Calculated properties

HSE06 predicts that Hg4SeTe3 [Pmm2] has a formation energy of -0.28 eV per atom.
r2SCAN gives Fe2Mn5CoAl4 [I4mm] a formation energy of -0.21 eV per atom.
PBEsol predicts that Au3InSb [P-6m2] has a formation energy of 0.03 eV per atom.
SCAN predicts that ordered In0.5Ga0.5P0.5As0.5 [P2221, #17] (remark: doubtful: it includes the strain energy of another functional's geometry) has a formation energy of -0.34 eV per atom.
rVV10 predicts that InPd3Sr2 [R-3m, #166] has a formation energy of -0.66 eV per atom.
optB86b-vdW gives CoRh3 [Pm-3m, #221] a formation energy of 0.06 eV per atom.
r2SCAN predicts that GaAuZr2 [Pmm2, #25] has a formation energy of -0.54 eV per atom.
PET-MAD-S 1.6 (machine-learned potential) predicts that Ga2Ru3Ta [P4/mmm, #123] has a formation energy of -0.49 eV per atom.
LDA gives ordered SnS1.75Te0.25 [R3m, #160] a formation energy of -0.42 eV per atom.
WC predicts that HgCd2S3 [P63mc, #186] (remark: doubtful: it includes the strain energy of another functional's geometry) has a formation energy of -0.49 eV per atom.
PET-MAD-S 1.6 (machine-learned potential) predicts that TaV3C4 [Pm-3m] has a formation energy of -0.60 eV per atom.
r2SCAN+D3(BJ) gives AgAuCaSiGe [C2221, #20] a formation energy of -0.42 eV per atom.
MACE-MPA-0 (machine-learned potential) gives GdGaO3 (gadolinium orthogallate) [R3c, #161] a formation energy of -2.77 eV per atom.
mBEEF gives Ti3Ge [Cmcm, #63] a formation energy of -0.44 eV per atom.
r2SCAN+rVV10 predicts that InScS2 [R-3m, #166] (remark: doubtful: it includes the strain energy of another functional's geometry) has a formation energy of -1.56 eV per atom.
HSE06 predicts that Ni4RhW [F-43m, #216] has a formation energy of 0.09 eV per atom.